Computed values

* a-SiO₂ at a surface coverage of 4.1 OH/nm², reaction O-H* + O-B(OEt)2* → (O)2B(OEt)* + EtOH (later ligand exchange; following O-H* + B(OEt)3 → O-B(OEt)2* + EtOH; the grafted B is bonded to one O of the surface), 1.45 nm² cell: transition-state theory on RPBE//r2SCAN+rVV10 (remark: r2SCAN+rVV10 missed its lab check on barriers; one patch of a glass that a learned potential made) lg(k/s⁻¹) for passage through the transition state at 100 °C 0.4, lg(k/s⁻¹) for passage through the transition state at 200 °C 2.7, lg(k/s⁻¹) for passage through the transition state at 300 °C 4.1, lg(k/s⁻¹) for passage through the transition state at 400 °C 5.2